Computed values

LAK on r²SCAN geometries run on Ge (Fd-3m) doped with 0.781 at.% substitutional S (3.4×10²⁰ cm⁻³), neutral dopants arranged periodically, fixed undoped r2SCAN cell, without spin-orbit interaction, Ec evaluated at L (remark: not checked against measurements; its carriers are neither clearly free nor bound) finished: computed mean energy of the in-gap impurity band above the valence band maximum = 0.66 eV, computed onset of the in-gap impurity band (VBM set to zero) = 0.15 eV, computed maximum energy of the in-gap impurity band (IB), referenced to Ev = 0.87 eV, filling factor of the impurity band within the energy gap = 92 %, S site-projected character of the impurity band (IB) within the bandgap = 12 %, in-gap IB weight on the NN atoms of S = 37 %
TASK on r²SCAN geometries run on GaSb (F-43m) with C on 6.25% of the Ga sites (1.1×10²¹ cm⁻³), periodic array of neutral dopants, at the undoped r2SCAN+rVV10 lattice, no spin-orbit coupling (remark: not checked against measurements; its carriers are neither clearly free nor bound) finished: computed mean energy of the in-gap impurity band above the valence band maximum = 0.72 eV, computed onset of the in-gap impurity band (VBM set to zero) = 0.00 eV, computed maximum energy of the in-gap impurity band (IB), referenced to Ev = 0.90 eV, filling factor of the impurity band within the energy gap = 51 %, C site-projected character of the impurity band (IB) within the bandgap = 13 %, in-gap IB weight on the NN atoms of C = 40 %
LAK on r²SCAN geometries run on P63mc phase of AlN incorporating 1.3×10²¹ P atoms per cm³ in place of 2.78% of its N atoms, periodic neutral impurities, r2SCAN lattice of the undoped host, spin-orbit coupling neglected (remark: not checked against measurements; the valence band edge is ill-defined) finished: computed mean energy of the in-gap impurity band above the valence band maximum = 0.49 eV, computed onset of the in-gap impurity band (VBM set to zero) = 0.15 eV, computed maximum energy of the in-gap impurity band (IB), referenced to Ev = 0.73 eV, filling factor of the impurity band within the energy gap = 100 %, P site-projected character of the impurity band (IB) within the bandgap = 36 %, in-gap IB weight on the NN atoms of P = 14 %
TASK on r²SCAN geometries run on Sb:MgZnO2 (Pmc2₁) at [Sb] = 6.6×10²⁰ cm⁻³, i.e. 3.12% of the Zn sites, ordered alloy, neutral dopants (periodic supercell), pristine r2SCAN lattice, site symmetry Cs, spin-orbit coupling excluded (remark: not checked against measurements; another form is close in energy, and other methods may prefer it) finished: computed mean energy of the in-gap impurity band above the valence band maximum = 1.37 eV, computed onset of the in-gap impurity band (VBM set to zero) = 1.31 eV, computed maximum energy of the in-gap impurity band (IB), referenced to Ev = 1.39 eV, filling factor of the impurity band within the energy gap = 100 %, Sb site-projected character of the impurity band (IB) within the bandgap = 30 %, in-gap IB weight on the NN atoms of Sb = 59 %
DFT-r2SCAN run on Zn2SnO4 (P4122) doped with Sb on 3.12% of the Zn sites (7.7×10²⁰ cm⁻³), ordered array of neutral impurities, 4 nearest-neighbor O, pure host's r2SCAN lattice, local symmetry 2, spin-orbit coupling neglected (remark: not checked against measurements) finished: computed mean energy of the in-gap impurity band above the valence band maximum = 0.96 eV, computed onset of the in-gap impurity band (VBM set to zero) = 0.71 eV, computed maximum energy of the in-gap impurity band (IB), referenced to Ev = 1.02 eV, filling factor of the impurity band within the energy gap = 100 %, Sb site-projected character of the impurity band (IB) within the bandgap = 27 %, in-gap IB weight on the NN atoms of Sb = 47 %
DFT-r2SCAN run on Si (Fd-3m) doped with 1.56 at.% substitutional S (7.7×10²⁰ cm⁻³), periodic neutral impurities, r2SCAN lattice of the undoped host, spin-orbit coupling neglected (remark: not checked against measurements; its carriers are neither clearly free nor bound) finished: computed mean energy of the in-gap impurity band above the valence band maximum = 0.80 eV, computed onset of the in-gap impurity band (VBM set to zero) = 0.37 eV, computed maximum energy of the in-gap impurity band (IB), referenced to Ev = 0.97 eV, filling factor of the impurity band within the energy gap = 89 %, S site-projected character of the impurity band (IB) within the bandgap = 14 %, in-gap IB weight on the NN atoms of S = 35 %
DFT-r2SCAN run on hexagonal SiC (4H, P6₃mc) containing 7.6×10²⁰ S atoms/cm³ in place of 1.56% of the C atoms, periodic array of neutral dopants, hexagonal site beside 4 Si, at the undoped r2SCAN lattice, site symmetry m, no SOC (remark: not checked against measurements; another form is close in energy, and other methods may prefer it) finished: computed mean energy of the in-gap impurity band above the valence band maximum = 2.07 eV, computed onset of the in-gap impurity band (VBM set to zero) = 1.75 eV, computed maximum energy of the in-gap impurity band (IB), referenced to Ev = 2.20 eV, filling factor of the impurity band within the energy gap = 100 %, S site-projected character of the impurity band (IB) within the bandgap = 2 %, in-gap IB weight on the NN atoms of S = 24 %
DFT-r2SCAN run on GaAlAs2 (P-4m2) with C on 3.12% of the Ga sites (3.4×10²⁰ cm⁻³), ordered alloy, periodic array of neutral dopants, at the undoped r2SCAN lattice, no spin-orbit coupling (remark: not checked against measurements) finished: computed mean energy of the in-gap impurity band above the valence band maximum = 1.06 eV, computed onset of the in-gap impurity band (VBM set to zero) = 0.62 eV, computed maximum energy of the in-gap impurity band (IB), referenced to Ev = 1.18 eV, filling factor of the impurity band within the energy gap = 50 %, C site-projected character of the impurity band (IB) within the bandgap = 20 %, in-gap IB weight on the NN atoms of C = 34 %